Task: estimate the HSE06+SOC result for the interface of GaAs with AlₓGa₁₋ₓAs (x = 0.375) (substrate: GaP₀.₆₂₅Sb₀.₃₇₅(001)).
Answer: electron barrier from the first layer into the second layer 0.292 eV, hole barrier from the first layer into the second layer 0.224 eV, calculated band gap of the first layer 1.215 eV and calculated band gap of the second layer 1.731 eV